A Se atom occupying an O lattice site (Se$_\text{O}$) (next to 1 Te) in gamma-TeO$_2$ (1 in 16) was studied in HSE, where its lattice parameter a equals 4.548 Å, its lattice constant b equals 5.123 Å, its c-axis length equals 9.106 Å, its ⟨d$_{NN}$⟩ at the dopant site equals 2.460 Å and its ΔV/V (per-atom volumes) equals 7.347 %.
The (100) face of ordered In$_{0.4}$Al$_{0.6}$P (C2) (13.3 Å film) was studied in GGA-PBEsol, where its VBM depth below vacuum equals 4.74 eV.
The (110) face of ZnCuTi$_4$ (P4/mmm) (8.2 Å film) was studied in r²SCAN, where its calculated VBM–CBM gap equals 0.00 eV.
Within r2SCAN+rVV10, the (101) face of Ir$_5$CrV$_4$ (P4/mmm) (10.7 Å film) is found to have a calculated VBM–CBM gap of 0.00 eV.
Within GGA-PBEsol, a Bi atom occupying a Ru lattice site (Bi$_\text{Ru}$) in Ru$_2$ScKO$_6$ (Imm2) (1 in 6) (remark: doubtful) is found to have a substitution energy E$_{sub}$ of 0.39 eV.
The (11$\bar{2}$0) face of InGeGaTe$_3$ (P3m1) (8.4 Å film) was studied in HSE (remark: doubtful: this k-mesh is coarse for a metal), where its work function φ equals 4.48 eV.
Within OFR2, a Ga atom occupying a Si lattice site (Ga$_\text{Si}$) in Al$_4$Pd$_2$LaSi (P4/nmm) (1 in 4) is found to have a N(E) within ~0.4 eV of E$_F$ of 0.375 states/eV per atom.
Within DFT-LDA, the (001) face of NbO$_2$ (P2$_1$/c) (5.1 Å film) is found to have a VBM depth below vacuum of 5.25 eV.
Sb substituting for S in TaPt2SSe5 (P3m1) (1 in 4) was studied in DFT-LDA, where its N(E) within ~0.4 eV of E$_F$ equals 0.321 states/eV per atom.
Within HSE, Mg2HfO4 (C2/m) is found to have a volume per atom of 12.7 Å³ per atom.
Within r2SCANh, a neutral native U interstitial (U$_\text{i}$) in Cd$_2$UO$_5$ (C2/c) (32-atom cell) is found to have a calculated electronic gap between occupied and empty levels of 1.053 eV, a total spin moment per cell of 6 μB and a maximum site-projected spin moment of 1.346 μB.
A neutral Li-on-Ge antisite in Li2CoGeS4 (Pc) (32-atom cell) was studied in GGA-PBEsol (remark: doubtful: the moment doesn't fit the electron count, so bands are partly filled on this k-mesh), where its total spin moment per cell equals 14.26 μB and its maximum site-projected spin moment equals 2.246 μB.
ordered Ni$_2$Ge$_{0.5}$Si$_{0.5}$ (P4mm) was studied in DFT-LDA, where its N(E) within ~0.4 eV of E$_F$ equals 0.309 states/eV per atom.
W$_2$Nb$_2$O$_{11}$ (R$\bar{3}$m) was studied in DFT-LDA, where its calculated VBM–CBM gap equals 2.23 eV.
Within WC, the (311) face of L12 Ni$_3$Ge (Pm$\bar{3}$m) (5.3 Å film) is found to have a N(E) within ~0.2 eV of E$_F$ of 1.043 states/eV per atom.
A S atom occupying an O lattice site (S$_\text{O}$) (site 2 of 4) in Ga$_2$GeO$_5$ (Pnnm) (1 in 20) was studied in r²SCAN, where its substitution energy E$_{sub}$ equals 3.40 eV.
A P atom occupying a N lattice site (P$_\text{N}$) in WNa$_5$NO$_4$ (Cmc2$_1$) (1 in 4) was studied in r²SCAN, where its lattice parameter a equals 9.849 Å, its lattice constant b equals 5.916 Å, its c-axis length equals 10.55 Å, its ⟨d$_{NN}$⟩ at the dopant site equals 2.235 Å and its ΔV/V (per-atom volumes) equals 3.188 %.
A Br atom occupying an O lattice site (Br$_\text{O}$) in RuO$_2$ (P4$_2$/mnm) (1 in 16) was studied in r²SCAN, where its N(E) within ~0.4 eV of E$_F$ equals 0.605 states/eV per atom.
A Sb atom occupying a Hf lattice site (Sb$_\text{Hf}$) (next to 6 S) in a sheet of TiHf$_2$S$_5$Se (16.7% Sb) was studied in sX-LDA, where its maximum site-projected spin moment equals 0.119 μB.
Within r²SCAN, the (100) surface of Zn2Cr3O8 (C2/m) (4.7 Å film) is found to have a mean distance to the closest neighbouring atom of 1.880 Å, an extent of the slab's atomic coordinates along the surface normal of 2.931 Å and a minimum nearest-neighbour distance of 1.868 Å.
Within mBEEF, ordered V$_3$As$_{0.25}$P$_{0.75}$ (Fm$\bar{3}$) (remark: doubtful: it includes the strain energy of another functional's geometry) is found to have a mixing energy relative to V$_3$P and V$_3$As in the Pm$\bar{3}$n structure of 3.391 meV per atom.
A sheet of In2Sb4Te9 (Cm) (2 layers) was studied in HLE17 (remark: doubtful), where its VBM depth below vacuum equals 6.39 eV.
Within mBEEF, a sheet of PtS2 is found to have a VBM depth below vacuum of 6.86 eV.
The (100) surface of LaRhPdGa2 (P4/nmm) (6.5 Å film) was studied in r2SCAN+SOC, where its work function φ equals 3.81 eV.